First-principles data

DFT (PBEsol) gives InGa₂Sb₃ (P6₃mc, hexagonal) a mean atomic volume of 30.5 A^3/atom.
DFT (PBEsol) gives NaLiBi₂O₆ (R3, rhombohedral) a computed minimum direct band gap of 0.737 eV.
r2SCAN meta-GGA gives an ultrathin sheet of BiSbTe₃ (remark: doubtful) a conduction band minimum below the vacuum level of 4.31 eV.
DFT (PBEsol) predicts that HgZrCO (P3m1, trigonal) has a ΔE_f of -0.54 eV/atom.
GLLB-SC gives Tl₃AsS₃ (R3m, rhombohedral) (+6.75% shear strain between [0001] and [11-20]) a reciprocal of the direction-averaged inverse hole effective mass of 0.465 m_e.
DFT (PBE) predicts that δ-tungsten mononitride (P-6m2, hexagonal) (+1% biaxial strain in the (0001) plane) (remark: without LO-TO splitting) has a top zone-centre optical mode of 451 cm-1.
WC predicts that AuBSe₂ (P3m1, trigonal) (-4.5% biaxial strain in the (0001) plane, other dimensions held) (remark: doubtful) has an average v_F of 10.49 10⁵ m/s.
In experiments on GaP0.25As0.75 (alloy, F-43m), the electron mass is 0.15 m_e (5.7e+18 carriers per cm³, 300 K, n-type, reflectivity and Faraday rotation). DFT (PBEsol) gives Ga4PAs3 (Amm2) an electron band mass of 0.05 m_e.